Compound; Space group; Theory; Volume per atom [Å^3/atom]
Li6FeO6; R-3, #148; r²SCAN+U; 9
Yb4AmO(BO3)3; Cm, #8; r2SCAN; 13